First-principles data

HITeZr, Se-on-Te substitution (Se_Te) in a sheet, 1 in 9 | r2SCAN+rVV10 (remark: doubtful) | CBM depth below vacuum: 2.76 eV
Br₆CsPbTl in No. 149, (11-20) surface, 15.1 Å film | PBEsol | CBM depth below vacuum: 5.24 eV
Cd₂H₂O₃, two-dimensional crystal | BLYP | CBM depth below vacuum: 2.52 eV
ZrS2Br2 in C2/m, sheet, 1 layer | HSE06+D3 | CBM depth below vacuum: 4.28 eV
Al₂GaN₃ in No. 119, (100) surface, 4.7 Å film | PBEsol | CBM depth below vacuum: 3.87 eV
Br₅Fr₄Tl in No. 79, (110) surface, 16.0 Å film | r2SCAN | CBM depth below vacuum: 0.84 eV
SeTe₃W₂, two-dimensional crystal | HSEsol (remark: doubtful) | CBM depth below vacuum: 3.75 eV
HfO2 in Pmn21, (100) surface, 8.5 Å film | PBEsol | CBM depth below vacuum: 2.21 eV [observed: HfO2 (phase not stated): electron affinity 2.7 eV]
Bi₂S₃Sb₂Se₃ in No. 26, two-dimensional crystal, 1 layer | HISS (remark: doubtful) | CBM depth below vacuum: 4.49 eV
BrRhTe in No. 156, two-dimensional crystal, 3 layers | r2SCAN (remark: doubtful) | CBM depth below vacuum: 3.97 eV
BiCa₂Na₃O₆ in No. 70, (001) surface, 5.0 Å film | r2SCAN | CBM depth below vacuum: 2.10 eV
Ba₄Br₄Ge in No. 12, (010) surface, 9.5 Å film | HSE06 | CBM depth below vacuum: 1.80 eV
CsK2Cl3 in Immm, (010) surface, 6.6 Å film | vdW-DF-C09 | CBM depth below vacuum: 0.39 eV
BInN₂ in No. 122, (110) surface, 6.3 Å film | LDA | CBM depth below vacuum: 4.53 eV
NaO2Cl in C2/c, (010) surface, 12.9 Å film | r2SCAN+rVV10 | CBM depth below vacuum: 1.61 eV
Pt₂Se₁₀Sn₂Ti, two-dimensional crystal | r2SCAN | CBM depth below vacuum: 5.43 eV
Pb₃Se₅Sn₂ in No. 166, (11-20) surface, 4.3 Å film | LDA | CBM depth below vacuum: 3.67 eV
AlCdCl₄ in No. 2, two-dimensional crystal, 2 layers | LDA | CBM depth below vacuum: 3.85 eV
MgO₄Zn₃ in No. 63, (110) surface, 11.0 Å film | PBEsol | CBM depth below vacuum: 3.99 eV
BiRhBr6 in C2, sheet, 3 layers | r2SCAN+rVV10 | CBM depth below vacuum: 4.92 eV
NiRuSi₂Ta₂ in No. 160, (11-20) surface, 4.1 Å film | HISS | CBM depth below vacuum: 4.10 eV
MgSeO₄ (magnesium selenate) in No. 82, (100) surface, 10.8 Å film | r2SCAN | CBM depth below vacuum: 4.56 eV
KSe₂Tl in No. 140, (101) surface, 13.2 Å film | PBEsol | CBM depth below vacuum: 3.71 eV
CdClO₂Sb in No. 11, (110) surface, 9.9 Å film | r2SCAN | CBM depth below vacuum: 3.58 eV